Calculated properties

Task: estimate the HSE06 result for substitutional defect Sn_Se in an unsupported InSe sheet one monolayer thick (remark: not checked against measurements).
Answer: formation energy when neutral (from α-Sn and solid Se) 2.76 eV

Q: What does transition-state theory on optB88-vdW//r2SCAN+rVV10 give for the reaction HfCl4 → HfCl3* + Cl* on bare amorphous Al2O3 surface (in-plane cell area 1.11 nm², pressure of the gas 10 Pa) (remark: r2SCAN+rVV10 missed its lab check on sticking probabilities; one patch of a glass that a learned potential made)?
A: The Arrhenius activation energy of the reaction from the adsorbed state (250 °C) is 0.45 eV, the log10 of the rate constant of the reaction from the adsorbed state in s⁻¹ (250 °C) is 7.8, the log10 of the reverse rate constant in s⁻¹ (250 °C) is 6.1 and the log10 of the forward rate per site in s⁻¹, ignoring the reverse reaction (250 °C) is 4.1.

Task: estimate the LAK on r2SCAN geometries result for an O atom (bonded to 2 Ga and 1 Zn; 3.44 Å from the defect) at an O vacancy (charge +2; the missing O was bonded to 2 Ga and 1 Zn; nearest metals Ga at 2.3 Å, Zn at 2.6 Å, Ga at 3.0 Å, Ga at 3.4 Å and Zn at 3.4 Å) in InGaZnO4 in the amorphous state (remark: such values missed their lab check; a learned potential made the glass).
Answer: quadrupole coupling C_Q of ¹⁷O 5.60 MHz

Q: What does ωB97M-V//ωB97X-D3(BJ) give for gaseous MnCp2⁺ (cation of: bis(cyclopentadienyl)manganese)?
A: The ground-state spin multiplicity is 3.

Q: What does r2SCAN + transition-state theory with r2SCAN vibrations give for the Si vacancy on Si-terminated MnP-type NiSi(101) (top atoms shifted to the lowest form found in the cut's own cell) (remark: this method missed its lab check on pure metals' adatoms; a lower path may exist; this form of the face wouldn't be stable in equilibrium)?
A: The log10 of the defect's own diffusion coefficient in cm²/s at 300 °C (across [010]) is -16.8, the log10 of the surface mass-transport diffusivity δD in cm³/s at 100 °C (across [010], stoichiometric crystal) is -42.7, the log10 of the surface mass-transport diffusivity δD in cm³/s at 300 °C (across [010], stoichiometric crystal) is -31.6 and the log10 of the surface mass-transport diffusivity δD in cm³/s at 400 °C (across [010], stoichiometric crystal) is -28.5.

Task: estimate the ωB97M-V/SMD//B3LYP-D4 result for the second transition state in the aqueous cleavage of the Si-C bond of Si(OSiH3)(OH)2-CH3 (a cluster model of a low-k organosilicate) by F⁻ (3 further explicit waters, etchant at 1 mol/L, associative path; at this point: Si-C breaks and H transfer).
Answer: Si-C Wiberg bond order (bond to the leaving group) 0.21, intrinsic atomic orbital charge on the central Si 1.92 e and intrinsic atomic orbital charge on the leaving C -1.00 e

Q: What does r2SCAN ΔSCF on r2SCAN+rVV10 geometries give for an O atom (in CHO2; bonded to C) of reacted HCOOH (split into CHO2 (on Si) and H (on Si)) on clean Si(100)-p(2×2) with buckled dimers (coverage 0.85 × 10¹⁴ cm⁻²) (remark: not checked against measurements; other products may be lower; less sure, as electrons probably drifted into a level that the hole pulls down)?
A: The core-level O 1s binding-energy shift (relative to O bonded to C in gaseous HCOOH) is -1.99 eV and the final-state (screening) part of the O 1s shift (relative to O bonded to C in gaseous HCOOH) is -2.41 eV.

Task: estimate the r2SCAN+rVV10 result for the reaction Si-O + HF → Si-F + H-O of one molecule with one Si-O bond in borosilicate glass (BSG) with 4 B atoms per 15 Si atoms (Si30B8O72 cell) (after reaction at a typical 1.61 Å bond between the Si under attack (4 O neighbors) and the leaving O (2 Si neighbors, bond angle 148°)) (remark: the glass is a bond-switching model).
Answer: distance from the attacked Si to the leaving O 2.83 Å, distance from the attacked Si to the molecule's F 1.58 Å, distance from the molecule's F to the transferred H 3.19 Å and distance from the leaving O to the transferred H 0.97 Å

Q: What does ωB97X-D3(BJ) give for gaseous HfCp(OMe) (name: (cyclopentadienyl)(methoxo)hafnium)?
A: The shortest Hf-C distance (center to ligand) is 2.531 Å, the longest Hf-C distance (center to ligand) is 2.554 Å, the Hf-O distance is 1.904 Å and the Cp-Hf-O angle is 179 degrees.

Task: estimate the r2SCAN result for an oxygen vacancy (V_O) in the vicinity of the β-Ga2O3(-201)/amorphous Al2O3 interface (3.1 Å into the β-Ga2O3 from interface 2, at a site bonded to 3 Ga) (remark: one site in one model; a metastable level in HSE06; the same calculation in HSE06 missed its lab check).
Answer: transition level above valence band of β-Ga2O3 (+2/+1) 2.56 eV and transition level above valence band of β-Ga2O3 (+1/0) 2.21 eV

Q: What does PBEsol give for wz-ZnO with Ga and compensating vacancies on 8.33% and 4.17% of the cation lattice sites, respectively (σ = 0, single SQS configuration, Zn42Ga4O48) (remark: not checked against measurements; the gap is narrow, which makes responses unsure)?
A: The static permittivity perpendicular to c (at fixed strain) is 9.85 and the static permittivity along c (at fixed strain) is 11.14.

Task: estimate the B3LYP-D4/C-PCM result for the second intermediate in the aqueous cleavage of the In-O bond of In(OH)2(H2O)-OZn(OH)(H2O)2 (a cluster model of an oxide of In, Ga, Zn or Sn, such as IGZO or ITO) by H3PO4 (3 further explicit waters, etchant at 1 mol/L, a path on which the metal first binds the new group; at this point: with the bond whole and a new group other than water on the metal).
Answer: In-O distance (bond to the leaving group) 2.370 Å

Q: What does optB88-vdW//rev-vdW-DF2 give for the reaction Ru(C2H5)Cp(CO)2* → Ru(C2H5)(CO)2* + (Cp)* on Ru(10-15) (remark: the same calculation in rev-vdW-DF2 missed its lab check; an earlier saddle may be higher; only an estimate, as no saddle converged)?
A: The activation barrier from the adsorbed reactant is 0.59 eV and the energy of the transition state relative to the gas-phase reactant is -2.75 eV.

Task: estimate the harmonic transition-state theory on rev-vdW-DF2 result for Al(CH2CHCH2)I2* → Al(CH2CHCH2)I* + I* on Al/Ni-terminated NiAl(110) (remark: this method missed its lab check on barriers).
Answer: log10 of the backward rate constant in s⁻¹ (300 °C, per site at unit coverages) 10.4 and log10 of the reaction probability per collision from the gas (300 °C) 0.0

Task: estimate the r2SCAN result for an O atom (bonded to 3 In and 1 Zn; 3.91 Å from the defect) at an O vacancy holding one H (charge -1; as H on metal; the missing O was bonded to 2 In and 1 Ga; nearest metals In at 1.7 Å, In at 1.8 Å, In at 2.1 Å, In at 3.0 Å and In at 3.6 Å) in amorphous In-Ga-Zn oxide (In:Ga:Zn = 4:1:1) (remark: not checked against measurements; a learned potential made the glass; it may ionize in a larger cell; metals trap two of the electrons, and in HSE06 such forms are almost never as stable as charge +1; without the cell's charged background, about 0.2 eV higher per unit of positive charge; with the core hole its sign may differ).
Answer: initial-state O 1s binding-energy shift (relative to its element's mean in the defect-free film) 0.03 eV and initial-state O 1s binding-energy shift (relative to the same atom without the defect) 0.04 eV

Task: estimate the PBEsol (partly with r2SCAN force constants) + T-matrix and Boltzmann transport result for Al-site Ca (Ca_Al) in AlN (defects of charge -1 at 1 × 10²⁰ cm⁻³, no scattering by free electrons or holes) (remark: the same calculation in r2SCAN missed its lab check on dopants that give free carriers; the defect's scattering is probably a little low).
Answer: mean phonon-defect scattering rate (2 THz) 0.95 ns⁻¹, mean phonon-defect scattering rate (3 THz) 8.7 ns⁻¹, mean phonon-defect scattering rate (4 THz) 110 ns⁻¹, mean phonon-defect scattering rate (6 THz) 130 ns⁻¹, mean phonon-defect scattering rate (8 THz) 90 ns⁻¹ and mean phonon-defect scattering rate (12 THz) 53 ns⁻¹

Q: What does rev-vdW-DF2 give for an ordered monolayer of the phosphonic acid C11H23O3P (R-PO(OH)2 → RPO3H* + ½ H2, R = undec-10-enyl) on Cu(111) (clean surface) (areal density 3.64 nm⁻², 1-molecule supercell) (remark: this kind of calculation missed its lab check; such changes were mostly too negative)?
A: The change in work function on coating is -0.72 eV.

Task: estimate the ωB97M-V//ωB97X-D3(BJ) result for gaseous NiHF (name: fluorohydridonickel) (remark: not a one-electron transition, so may not be a spectrum's first strong band).
Answer: change in the cation's energy on relaxing from the neutral's geometry (the cation is rearranged) -3.85 eV

Task: estimate the r2SCAN+rVV10 result for the etch step (*NH)(*O)2SiF + HF(g) + NH3(g) → (*NH)(*O)SiF2 + *OH + NH3(g) (HF breaking the Si-O back bond, with NH3 as the proton's relay; NH in place of one of the site's O neighbours) on α-cristobalite SiO2(101) surface with 4.9 single silanols/nm² (simulation cell of 1.63 nm²) (remark: not checked against measurements).
Answer: reaction energy (from the separated reactants to the separated products) 0.13 eV, reaction energy (from the separated reactants to the separated products, at the best site found) -0.42 eV and reaction energy (from the separated reactants to the adsorbed products, before desorption) -0.47 eV

Task: estimate the LAK on r2SCAN geometries result for an O atom (bonded to 2 Ga and 2 Zn; 2.53 Å from the defect) at interstitial H (charge -1; as a hydroxyl; nearest metals Zn at 2.4 Å, Ga at 2.5 Å, Ga at 2.6 Å, In at 2.8 Å and Ga at 2.8 Å) in amorphous indium gallium zinc oxide with an atomic ratio of In:Ga:Zn = 2:1:2 (remark: such values missed their lab check; a learned potential made the glass; the structure isn't a minimum in HSE06; it may ionize in a larger cell; metals trap two of the electrons, and in HSE06 such forms are almost never as stable as charge +1; includes a lasting rearrangement of the glass).
Answer: quadrupole coupling C_Q of ¹⁷O 2.54 MHz

Task: estimate the transition-state theory on r2SCAN+rVV10 result for the reaction Ru(tmm)(CO)3 → Ru(tmm)(CO)2* + CO* (Ru(tmm)(CO)3 = tricarbonyl(trimethylenemethane)ruthenium) at a full inhibitor layer of acetylacetone (enol) (bound by Hacac → C5H7O2* + H*; 2.6 per nm²), less one molecule per cell, on bare C54 TiSi2(001) surface (in-plane cell area 1.57 nm², pressure of the gas 10 Pa) (remark: not checked against measurements; from a constrained structure, not a true saddle; other bonds change too; the inhibitors move aside, over an unknown barrier; the slab has a lower form; with estimated vibrations).
Answer: log10 of the reverse rate constant in s⁻¹ (250 °C) 5.1

Task: estimate the HSE06 (partly with r2SCAN force constants) + T-matrix and Boltzmann transport result for Mg-site Ce (Ce_Mg) in MgO (defects of charge +2 at 1 × 10²⁰ cm⁻³, no scattering by free electrons or holes) (remark: the same calculation in r2SCAN missed its lab check on dopants that give free carriers).
Answer: lattice thermal conductivity at 300 K (with only the defect's mass change) 43.6 W/(m K)

Q: What does scalar-relativistic ωB97M-V give for the hydrogen–tantalum neutral-atom pair in isolation (lowest-lying state found, central collision (b = 0), energy in the centre-of-mass frame) (remark: not checked against measurements)?
A: The distance of closest approach (at 300 eV) is 0.3667 Å, the distance of closest approach (at 1000 eV) is 0.2217 Å and the distance of closest approach (at 3000 eV) is 0.128 Å.

Task: estimate the B3LYP-D4/C-PCM with 12 explicit outer waters result for aqueous [Ta(O2)3(H2O)2]⁻ (dodecahedral, singlet, ligand bound by 6 O; ligand, in any protonation state: peroxide).
Answer: mean bond length from Ta to the ligand's O 2.020 Å, mean bond length from Ta to water 2.221 Å, number of hydrogen bonds donated to the outer waters 4 and number of hydrogen bonds accepted from the outer waters 7